Q: What does LDA give for Ga₄AlSb₄As [I-4m2, tetragonal]?
A: The lowest Γ-point phonon frequency excluding acoustic modes (imaginary reported as negative) is 47.65 cm-1.